Simulation summary

Q: What does HSE06 hybrid DFT give for the Hf_{Ga}-Ca_{Ga} complex in beta-gallium oxide?
A: The association energy for Ca_{Ga}[0] + Hf_{Ga}[+] ⇌ (Ca_{Ga}–Hf_{Ga})[+] (energy released on pairing) is 0.27 eV and the association energy for Ca_{Ga}[-] + Hf_{Ga}[+] ⇌ (Ca_{Ga}–Hf_{Ga})[0] (energy released on pairing) is 0.55 eV.

Q: What does r2SCAN with HSE06 band edges give for Al on Mg's site in MgTa2O6 (Pbcn) (remark: further charges may be stable)?
A: The (+/0) donor level above the valence band is 4.82 eV and the donor ionization energy (+/0) is 0.94 eV.

Q: What does r2SCAN with HSE06 band edges give for the point defect Cr_{Zn} in stannite-type CuZn2InSe4 (optimal growth conditions for forming the defect)?
A: The E_f(q = +2, EF = E_VBM) is 0.42 eV, the E_f(q = +1, EF = E_VBM) is 0.46 eV, the E_f(q = 0, EF = E_VBM) is 1.04 eV and the E_f(q = -1, EF = E_VBM) is 2.53 eV.

Q: What does r2SCAN+rVV10 give for Nb3SBr3Cl4 (#156)?
A: The exfoliation energy is 17.7 meV/Å^2, the energy of exfoliation is 67 meV per atom, the ΔV_vac across the monolayer is 1.10 eV, the overall nucleus-to-nucleus thickness of the 2D sheet is 3.46 angstrom and the monolayer strain on release from the crystal is 0.0 %.

Q: What does r2SCAN+U give for the (20-1) face of titanium vanadium oxide Ti3V2O9 (#15) (outermost layer O, subsurface TiO, O and V2O, from the bulk band edges)?
A: The E_vac − E_VBM is 5.9 eV.

Q: What does r2SCAN meta-GGA give for the (001) face of Sc2Mg2AgAu2Zn (#115) (outermost layer half a plane of AgAu, subsurface ScMg)?
A: The WF is 4.0 eV.

Task: estimate the r2SCAN with HSE06 band edges result for the point defect N_{P} in zincblende aluminum phosphide (#216) (optimal growth conditions for forming the defect).
Answer: defect formation energy E^f for a mid-gap Fermi level 1.71 eV

Q: What does r2SCAN meta-GGA give for the (31-42) face of cobalt scandium chloride CoSc7Cl12 (#148) (outermost layer Sc, subsurface CoSc5Cl12, from the bulk band edges)?
A: The EA is 3.4 eV.